solid In(C4H10NO)(Me)2 (C4H10NO has SMILES CNCCC[O-]) (molecular crystal, space group P21, 2 formula units per primitive cell, hypothetical packing copied from the Ga analogue) was studied in rev-vdW-DF2 (remark: this method missed its lab check on differences between like compounds; the real compound may be bridged, and far less volatile), where its ZPE correction to the sublimation energy equals -5.0 kJ/mol. solid Cu(hfac)2 (molecular crystal, space group P-1, 1 formula unit per primitive cell) was studied in rev-vdW-DF2 (remark: this method missed its lab check on differences between like compounds), where its ZPE correction to the sublimation energy equals -3.3 kJ/mol. Within rev-vdW-DF2, the sublimation Ga3(NMe2)3H6(s) → Ga3(NMe2)3H6(g) (molecular crystal, space group P21/c, Z = 4 in the primitive cell) (remark: this method missed its lab check on differences between like compounds) is found to have a ZPE correction to the sublimation energy of -1.0 kJ/mol. the Cr(CO)6 crystal (molecular crystal, space group Pnma, Z = 4) was studied in rev-vdW-DF2 (remark: this method missed its lab check on differences between like compounds), where its ZPE correction to the sublimation energy equals -3.4 kJ/mol. solid C6H16F4N2Si (SMILES C[N+]1(C)CC[N+](C)(C)[Si-2]1(F)(F)(F)F) (molecular crystal, space group P21, 2 formula units per primitive cell) was studied in rev-vdW-DF2 (remark: this method missed its lab check on differences between like compounds), where its ZPE correction to the sublimation energy equals -4.9 kJ/mol. Within rev-vdW-DF2, solid In(Me)3 (molecular crystal, space group R3) (remark: this method missed its lab check on differences between like compounds) is found to have a ZPE correction to the sublimation energy of -5.4 kJ/mol. solid Al(C4H10O)Cl3 (C4H10O has SMILES CCOCC) (molecular crystal, space group P21/c, 4 formula units per primitive cell) was studied in rev-vdW-DF2 (remark: this method missed its lab check on differences between like compounds), where its ZPE correction to the sublimation energy equals -1.6 kJ/mol. Within rev-vdW-DF2, solid C3H9B (SMILES CB(C)C) (molecular crystal, space group C2/c, Z = 4 in the primitive cell) (remark: this method missed its lab check on differences between like compounds; the volume may be wrong, to judge by measurements) is found to have a ZPE correction to the sublimation energy of -2.8 kJ/mol.